Computed values

At the HSE03 level, Cd1 Mg3 O6 Zn2 (P3m1) shows a computed band gap of 2.06 eV.

According to rev-vdW-DF2, gamma-germanium telluride (Pnma) ((001) biaxial strain, ε = +2%) has an energy relative to the unstrained cell of 5.142 meV/atom and a mean in-plane stress, positive in tension of 1.439 GPa.

According to DFT-PBEsol, TaNbCN (P3m1) (-2.4% biaxial strain in the (11-20) plane) has a computed band gap of 0.00 eV.

According to DFT-PBEsol, ordered Ge0.75Si0.25O2 (C2/m) (+1.5% [100]/[010] shear strain) has a mean electron effective mass of 0.29 m_e.

According to DFT-r2SCAN, ordered W0.5Mo0.5N (P3m1) has a density of states within about 0.2 eV of the Fermi level of 0.330 states/eV per atom.

According to DFT-PBEsol, Ni1 Pt5 Si3 (Amm2) ((001) biaxial strain, ε = -2%) has a lattice constant a of 3.415 Å, a lattice constant b of 11.04 Å, a lattice constant c of 6.607 Å, a density of 14.91 g/cm³, a mean distance to the nearest neighbour of 2.397 Å and a shortest distance from Si to its first shell of neighbours of 2.325 Å.

At the MACE-MPA-0 (machine-learned potential) level, Ag1 Ga6 Pd1 (P4/mmm) shows a formation energy of -0.13 eV/atom.

At the DFT-r2SCAN level, Ag1 Er1 Sn1 (F-43m) shows a net magnetic moment of 0.96 μB/atom.

According to PET-OMat-S (machine-learned potential), Sr2AgAuSb2 (P-6m2) has a formation energy of -0.81 eV/atom.

At the DFT-PBEsol level, As1 Bi1 Ca4 (I4mm) (pressurized to 2 GPa) shows a lowest optical phonon at the zone centre (negative if imaginary) of 73.20 cm⁻¹.

At the DFT-PBEsol level, ordered Ga0.5Al0.5N (P3m1) ((0001) biaxial strain, ε = -1%) (remark: without LO-TO splitting) shows a highest zone-center phonon frequency of 708 cm-1.

At the SevenNet-0 (machine-learned potential) level, wurtzite aluminum arsenide shows a bulk modulus of 67 GPa. When AlAs (zincblende, F-43m) is measured, the bulk modulus is 77 GPa.

According to DFT-PBE, Hg1 Lu1 V1 (Fmm2) has a largest spin moment on one atom of 2.354 μB.

At the DFT (LDA) level, tin monoxide (SnO) (Pmn2_1) ((010) biaxial strain, ε = -2%) shows a lowest optical phonon at the zone centre (negative if imaginary) of 98.64 cm⁻¹.

At the r2SCAN+rVV10 level, NbPtSi2 (P4/mmm) shows a computed band gap of 0.00 eV.

At the DFT-PBEsol level, ScInN2 (R-3m) (-1% biaxial strain in the (0001) plane) shows a volume of 11.7 Å³/atom.